DFT results

BiCdS2Br in C2/m, interstitial H by r²SCAN with HSE06 band edges (remark: further charges may be stable) -> zero-phonon energy for hole capture at a centre of charge -1 2.13 eV, Franck–Condon relaxation energy on hole trapping by the -1 charge state 0.90 eV, avg. phonon energy (h⁺ capture at q = -1) 26 meV, classical barrier for nonradiative hole capture in charge state -1 0.42 eV, emission peak energy for radiative hole capture in charge state -1 1.23 eV, PL band width W(300 K) for hole capture by the -1 state 0.53 eV
LaBiO4 in C2/c, monoclinic, tin replacing bismuth (Sn_Bi) by r²SCAN with HSE06 band edges (remark: further charges may be stable) -> E_ZPL (electron capture, initial charge 0) 1.29 eV, d_FC (electron capture, initial charge state 0) 0.87 eV, average phonon energy ⟨ħω⟩ for electron trapping at a defect of charge 0 38 meV, lower limit of the Huang-Rhys parameter for electron capture at q = 0 22.8, classical ΔE_b for nonradiative electron capture at charge 0 0.05 eV